Simulation summary

## monoclinic SnGe6C (Pm, #6)
DFT (PBEsol) results
enthalpy of formation: 0.32 eV atom⁻¹

## rhombohedral SnGe3Si6 (R3m, #160), (0001) in-plane biaxial strain of +2.4%
r²SCAN+SOC results
cell volume per atom: 23.1 A^3/atom

## cubic NaLiO (F-43m, #216)
RPA@r²SCAN results
enthalpy of formation: -1.61 eV atom⁻¹

## YCoH6 (R-3m)
r2SCAN meta-GGA results
remark: without LO-TO splitting
highest optical phonon frequency at Γ: 2052 cm-1

## Nb3AsN (Pm-3m)
DFT (PBEsol) results
lowest ω_opt(Γ) (< 0 if imaginary): -39.05 cm-1

## tetragonal BeZnPb2N4 (I-4, #82)
PET-MAD-S 1.6+D3(BJ) (machine-learned potential) results
shear modulus (VRH average): 67.42 GPa
polycrystalline Young's modulus (Hill): 173.9 GPa
elastic tensor component C11: 187.9 GPa
elastic tensor component C12: 114.3 GPa
elastic tensor component C13: 109.6 GPa
elastic tensor component C33: 195.0 GPa

## hexagonal YAu2Ga3 (P6/mmm, #191), cell parameters taken from YRh2Ga3
MS2 results
calculated bandgap: 0.00 eV

## monoclinic BaCaBiTaO6 (Cm, #8), cell parameters taken from BaSrBiTaO6
SevenNet-0 (machine-learned potential) results
lowest ω_opt(Γ) (< 0 if imaginary): -67.40 cm-1